Calculated properties

Within r2SCAN+rVV10, the band of the bend of CH bonded to two C and Mg (mixed with the C-C stretch of CH bonded to two C and Mg; the 2nd highest in wavenumber of 4 such; 2 modes per cell) at the reacting site after the step O-SiMe3* + MgCp2 → O-Mg(C5H5)* + Si(C5H5)Me3 (earlier: SiMe3(NMe2) binds at O-H and loses NMe2 as HNMe2) on OH-terminated α-cristobalite SiO2(101) with 4.9 single Si-OH groups per nm² (simulation cell of 1.6 nm²) (remark: the product may have lower forms) is found to have a relative weight of the specified vibration in the band of 56 %.
The band of the antisymmetric Hf-O stretch of OH bonded to two Hf (mixed with the antisymmetric Hf-O stretch of O bonded to two Hf and Mo; 2 modes per cell) at the reacting site before the step O-H* + O-MoO2Cl* → (O)2MoO2* + HCl (earlier: MoO2Cl2 binds at O-H and loses Cl as HCl) on HfO2(001) (monoclinic, hydroxylated, 7.6 bridging OH/nm²) (simulation cell of 1.1 nm²) was studied in r2SCAN+rVV10 (remark: less sure, as it couples to atoms that were held), where its relative weight of the specified vibration in the band equals 43 %.